{"compound": "C15 Pt2Na", "space_group": "Fd-3m", "method": "rev-vdW-DF2", "mass density [g/cm^3]": 12.83, "N(E_F) [per eV per atom]": 0.376}